1. SiH4(ads) → SiH3(ads) + H(ads) on NbSi2(10-12) (Si termination, Nb precoverage 16.9 nm⁻²), simulation cell of 1.53 nm² in the surface plane: rev-vdW-DF2 (remark: this method missed its lab check on clean surfaces' barriers; the surface itself rearranges; the layer rearranges into a lower form than its reference; an adsorbed state may be short-lived; counts from the reactant's rearranged layer; the layer is metastable) Ea,rev (from separately adsorbed products) 0.76 eV
2. bare anatase TiO2(101) slab, ordered monolayer of the carboxylic acid C12H22O2 (R-COOH → RCOO* + H*, R = undec-10-enyl, H* on a surface anion): BEEF-vdW on rev-vdW-DF2 geometries (remark: this kind of calculation missed its lab check) most stable coverage by energy per molecule (among 2.58, 3.45 and 5.17) 3.45 molecules/nm²
3. α-quartz SiO2(0001) surface with 9.7 F atoms/nm², etch step (*O)SiF3 + H2O(g) → *OH + SiF3(OH)(g) (H2O breaking the last Si-O back bond; once the site has reacted with 1 HF), periodic slab with a lateral area of 1.44 nm²: HSE06-D3(BJ)//r2SCAN+rVV10 with a ωB97M-V cluster correction (remark: not checked against measurements) pre-reaction adsorption energy (negative = favorable) -0.28 eV, ΔE (separated reactants → separated products) 0.21 eV, final-state energy relative to the separated reactants (products still adsorbed) -0.32 eV, desorption energy E_des of the volatile product 0.53 eV
4. a free-standing (101) film of 8 cation layers cut from polar orthorhombic (Pca21) Hf0.5Zr0.5O2, polar axis c, Hf and Zr in alternate planes, with 2 × (F⁻ added on the positive face and O replaced by F on the negative face) per 37 Å² cell: HSE06 on r2SCAN+rVV10 geometries (remark: not checked against measurements; includes the effect of the field from its faces' net charge; the bare film is only metastable; it may have no barrier to the lower form; only metastable) energy change ΔE on adding charges to the faces of the bare film by uptake of HF and loss of H2O (per pair, negative when favoured) -2.459 eV